Calculated properties

Crystal; Space group; System; Functional; Remark; Work function [eV]
Hf6Sb2As; -; (10-10)-oriented film, about 13 Å thick (on the ordered crystal's own axes), with Nb for the outermost Hf; HSE06; -; 4.04
Y3PdCu2; P4/mmm, #123; (110) face, 9.7 Å film; r2SCAN; -; 3.21
TiMo4; R-3m, #166; (0001) face, 18.1 Å film; r2SCAN; -; 3.95
Au4Si; C2221, #20; (100) face, 11.7 Å film; r2SCAN; -; 4.87
Sc4Au2AgGa; R-3m; (11-20) surface, 7.1 Å film; r2SCAN; -; 3.82
Ba2Pd6CuP; R-3m, #166; (11-20) face, 13.6 Å film; PBEsol; -; 3.73
MoGe2; P6222, #180; (0001) face, 13.5 Å film; HSE06; -; 4.08
Hf2Zr2CN; Cmmm; (100) surface, 15.1 Å film; HSE06; -; 3.44
Zr2VN2; C2/m, #12; (110) face, 8.2 Å film; r2SCAN+SOC; -; 2.90
Cu3Al; P63/mmc, #194; (0001) face, 8.4 Å film; HSE06; -; 4.75
MgScZr2; Pmm2, #25; (110) face, 7.7 Å film; LDA; -; 4.10
CaY2Zn2; P4/mbm, #127; (101) face, 11.8 Å film; r2SCAN+rVV10; -; 3.13
LaY2In6; P6/mmm, #191; (10-10) face, 22.1 Å film; r2SCAN; -; 4.10
YAlSi; -; (110)-oriented film, about 7 Å thick (on the ordered crystal's own axes), with In for the outermost Al; SOGGA; -; 3.96
Sc2Se; Pnma; (100) surface, 14.4 Å film; vdW-DF3-opt1; -; 3.66
AuCu; I41/amd, #141; (101) face, 10.3 Å film; r2SCAN; -; 4.69
TiCu2; Cmcm, #63; (010) face, 6.8 Å film; HSE06; -; 4.45
Pd8GaGe2; Immm, #71; (001) face, 11.6 Å film; PBEsol; -; 4.93
Ti2SnN; P63/mmc; (11-20) surface, 4.7 Å film; PBEsol; -; 3.45
LaO2; P-1, #2; (100) face, 8.8 Å film; vdW-DF2; doubtful; 4.99
TaS2; -; bismuth at the sulfur position in a sheet, 1 in 24; optPBE-vdW; doubtful; 5.16
Rh5Zn; P4/mmm, #123; (101) face, 10.5 Å film; HSE06; -; 4.62
V2Al3; P4/m, #83; (110) face, 8.5 Å film; HSE06; -; 4.00
Zr2IrZn; P21/m, #11; (010) face, 8.6 Å film; optB88-vdW; -; 3.37